We ran PET-OMat-S (machine-learned potential) on CoNi2Pd4Sb [P4/mmm, #123] and found that its CoNi6Sb–CoPd6Sb mixing energy (P4/mmm endmembers as reference) is 19.27 meV/atom.